{"formula": "As2Sb2Br3Cl3I6", "case": "ultrathin sheet", "xc": "revPBE", "remark": "doubtful", "ionization potential [eV]": 6.66}
{"formula": "HfZrS4", "sg": "P2/m", "xc": "LDA", "remark": "doubtful: it includes the strain energy of another functional's geometry", "ΔEf [eV atom⁻¹]": -1.70}
{"formula": "WS2", "case": "neutral S vacancy (VS) in a sheet, 36 atoms/cell", "xc": "PBEsol", "ionization potential [eV]": 5.77}
{"formula": "Au6Ag", "sg": "C2/m", "case": "(001) surface, 19.1 Å film", "xc": "PET-OMAD-S (machine-learned potential)", "surface formation energy [J/m2]": 1.20}
{"formula": "tetragonal Zr4HfO10", "sg": "I4/m", "case": "neutral O vacancy (VO) (next to 4 Zr), 45-atom host supercell, chemical potentials taken from the elemental phases", "xc": "PBE", "formation energy [eV]": 5.69}
{"formula": "monoclinic InSb3Te6", "sg": "Cm", "case": "ultrathin sheet, 2-layer", "xc": "LDA", "remark": "doubtful", "ionization potential [eV]": 4.92}
{"formula": "(111) cubic Cu2O surface", "sg": "Pn-3m", "case": "9.8 Å thin film", "xc": "PBE", "EA [eV]": 4.18, "experiment": "Cu2O (cuprite, Pn-3m): electron affinity = 3.1 eV (300 K, approximate)"}
{"formula": "Os2CrFeSb6As2", "sg": "Cm", "xc": "PBEsol", "ΔEf [eV atom⁻¹]": -0.04}